Simulation summary

| formula | space group | case | theory | remark | result |
|---|---|---|---|---|---|
| LiMgFeO3 | Imm2 | - | LMBJ | - | total magnetic moment per atom 0.00 μB per atom |
| NiCoTa₂Si₂ | R3̄m, No. 166 | - | AM05 | - | computed bandgap energy 0.00 eV |
| BaKI₂Br | Pmmm, No. 47 | at 1.5 GPa, started as P21/m | BLYP+D3 | - | cell volume per atom 40.6 Å^3/atom |
| AlZnY | P6₃/mmc, No. 194 | - | SevenNet-0 (machine-learned potential) | - | cell volume per atom 20.8 Å^3/atom |
| Co₂Nb₃TaSi₄ | Cm, No. 8 | - | r2SCAN+rVV10 | doubtful: it includes the strain energy of another functional's geometry | ΔH_f -0.69 eV/atom |
| InAl5As3P3 | P3m1 | - | SOGGA11-X | - | computed minimum direct band gap 3.878 eV |
| CuAgCdGeSe2Te2 | P1 | - | PET-MAD-S 1.6 (machine-learned potential) | - | shear modulus (VRH average) 16.84 GPa; Young's modulus (Voigt–Reuss–Hill average) 45.30 GPa; Poisson's ratio (Voigt–Reuss–Hill average) 0.345; v_L (polycrystal) 3.495 km s⁻¹; speed of sound (shear waves, polycrystal) 1.701 km s⁻¹; Θ_D (elastic) 188.6 K |
| V4Cu5O12 | C2/c | - | DFT (r2SCAN) | - | total magnetic moment per atom 0.14 μB per atom |
| Pb₃Ge₇ | I4̄m2, No. 119 | - | DFT (r2SCAN) | - | DOS within ~0.2 eV of E_F 0.397 states/eV per atom |
| TiAlAgSe₄ | I4̄, No. 82 | - | SCAN | - | directional harmonic mean hole mass ⟨1/m_h*⟩⁻¹ 1.141 m_e |
| CdPb₃Te₄ | R3̄m, No. 166 | - | GW (G₀W₀@r2SCAN) | - | computed bandgap energy 0.76 eV |
| Ag₄NiMgSi₂S₈ | Amm2, No. 38 | - | SOGGA11 | - | DOS within ~0.4 eV of E_F 0.372 states/eV per atom; degree of spin polarisation around E_F -24.38 %; largest local magnetic moment (spin contribution) 1.091 μB |
| FeBSi | C2/m, No. 12 | - | MACE-MPA-0 (machine-learned potential) | without LO-TO splitting | top zone-centre optical mode 530 1/cm |
| GaPu | R3̄m, No. 166 | - | v2-sregTM | not the ground state | computed bandgap energy 0.00 eV |
| Fe₂LaGe | P6₃/mmc, No. 194 | - | DFT (PBEsol) | - | ΔH_f -0.28 eV/atom |
| Au₄Pd₃ | Immm, No. 71 | - | MACE-MPA-0 (machine-learned potential) | - | ΔH_f -0.08 eV/atom |
| Ga₄Se₃S | P6₃mc, No. 186 | at 4.5 GPa | HSE06+D3 | - | computed minimum direct band gap 2.080 eV |
| SnZn₂Rh₄Fe | P4/mmm, No. 123 | - | DFT (PBEsol) | - | ΔH_f -0.37 eV/atom |
| CaIr2In2 | P21/m | - | DFT (r2SCAN) | - | ΔH_f -0.36 eV/atom |
| Y4Hf3Zr3O18 | Cm | - | DFT (r2SCAN) | - | cell volume per atom 14.1 Å^3/atom |
| PbCu₂Te₃ | Imm2, No. 44 | - | PET-OMat-S (machine-learned potential) | - | bulk modulus K 43 GPa |
| Ag3ZrF7 | R3m | - | r2SCANh | - | computed minimum direct band gap 2.903 eV; median optical transition energy 11.01 eV |
| NiAs-type beryllium telluride | - | - | MACE-MPA-0 (machine-learned potential) | - | cell volume per atom 18.9 Å^3/atom |
| Nb2HfTaC2N2 | C2/m | - | DFT (PBEsol) | - | ΔH_f -1.07 eV/atom |
| PuCl3 | P63/m | - | hybrid DFT (HSE06) | - | largest local magnetic moment (spin contribution) 4.976 μB |
| GaLaBi₂O₆ | R3, No. 146 | - | MACE-MPA-0+D3(BJ) (machine-learned potential) | - | lowest optical phonon frequency at Γ (imaginary shown as negative) 77.42 1/cm |
| BaSrScNbO6 | R3 | - | DFT (PBEsol) | doubtful: two programs disagree under PBEsol | m_e* 0.68 m_e |
| SnSe | P21/m | -1% uniaxial strain along [100] | r2SCAN+rVV10 | - | m_e* 0.19 m_e |
| Mn3Pt | P-4m2 | +1.6% uniaxial strain along [100], other dimensions held | DFT (r2SCAN) | - | total magnetic moment per atom 0.00 μB per atom |
| Pb₃Sc₆Cd₂Mg | C2/m, No. 12 | - | DFT (r2SCAN) | - | Θ_D (elastic) 255.2 K |
| inverse Heusler Mn2CoSi | F-43m | - | OFR2 | doubtful | DOS within ~0.2 eV of E_F 0.665 states/eV per atom; average Fermi velocity 1.609 10⁵ m/s; degree of spin polarisation around E_F 99.98 %; largest local magnetic moment (spin contribution) 2.655 μB |
| Lu₂YLa₃O₉ | P3m1, No. 156 | +0.5% uniaxial strain along [0001] | hybrid DFT (HSE06) | - | lattice parameter a 3.769 Å; unit-cell parameter c 17.95 Å; ρ 7.515 g/cm³; ⟨d_NN⟩ 2.322 Å; shortest bond length from Lu to its first coordination sphere 2.184 Å; longest center-to-vertex distance in the Lu coordination polyhedron 2.228 Å |